Compound & Symmetry & Method & Result \\
\hline
Ca3PdSi3 & C2/m & DFT-r2SCAN & EFG tensor eigenvalue V_zz for Pd 6.74 ×10²¹ V/m²; asymmetry parameter of the electric field gradient at Pd 0.37; abs(C_Q) for Pd 108 MHz; highest-frequency Pd NQR line 31.5 MHz \\
LiNb3Cl8 & Cmce & DFT-r2SCAN & EFG tensor eigenvalue V_zz for Li 0.166 ×10²¹ V/m²; asymmetry parameter of the electric field gradient at Li 0.46; abs(C_Q) for Li 0.161 MHz; highest-frequency Li NQR line 0.083 MHz \\
BiCo(PO4)2 & P-3m1 & r2SCAN+U & EFG tensor eigenvalue V_zz for Bi -28.1 ×10²¹ V/m²; asymmetry parameter of the electric field gradient at Bi 0.00; abs(C_Q) for Bi 287 MHz; highest-frequency Bi NQR line 47.8 MHz; EFG tensor eigenvalue V_zz for Co -22.9 ×10²¹ V/m²; asymmetry parameter of the electric field gradient at Co 0.10 \\
Y3IrPd2In3 & P-62m & DFT-r2SCAN & EFG tensor eigenvalue V_zz for Y -1.27 ×10²¹ V/m²; asymmetry parameter of the electric field gradient at Y 0.33; EFG tensor eigenvalue V_zz for Pd 11.9 ×10²¹ V/m²; asymmetry parameter of the electric field gradient at Pd 0.00; abs(C_Q) for Pd 189 MHz; highest-frequency Pd NQR line 56.8 MHz \\
KTlZrF6 & P-31c & DFT-r2SCAN & EFG tensor eigenvalue V_zz for K 1.67 ×10²¹ V/m²; asymmetry parameter of the electric field gradient at K 0.00; abs(C_Q) for K 2.43 MHz; highest-frequency K NQR line 1.21 MHz; EFG tensor eigenvalue V_zz for Tl 5.94 ×10²¹ V/m²; asymmetry parameter of the electric field gradient at Tl 0.00 \\
SrIrZnGa2 & P4/mmm & DFT-r2SCAN & EFG tensor eigenvalue V_zz for Sr 0.21 ×10²¹ V/m²; asymmetry parameter of the electric field gradient at Sr 0.00; abs(C_Q) for Sr 1.56 MHz; highest-frequency Sr NQR line 0.261 MHz; EFG tensor eigenvalue V_zz for Zn -16.2 ×10²¹ V/m²; asymmetry parameter of the electric field gradient at Zn 0.00 \\
SrCuAu11 & C2/m & DFT-r2SCAN & EFG tensor eigenvalue V_zz for Sr 0.47 ×10²¹ V/m²; asymmetry parameter of the electric field gradient at Sr 0.66; abs(C_Q) for Sr 3.46 MHz; highest-frequency Sr NQR line 0.555 MHz; EFG tensor eigenvalue V_zz for Cu 2.97 ×10²¹ V/m²; asymmetry parameter of the electric field gradient at Cu 0.76 \\
CaMnB4 & Cmmm & DFT-r2SCAN & EFG tensor eigenvalue V_zz for Ca 0.86 ×10²¹ V/m²; asymmetry parameter of the electric field gradient at Ca 0.39; abs(C_Q) for Ca 0.846 MHz; highest-frequency Ca NQR line 0.179 MHz; EFG tensor eigenvalue V_zz for Mn 4.09 ×10²¹ V/m²; asymmetry parameter of the electric field gradient at Mn 0.14 \\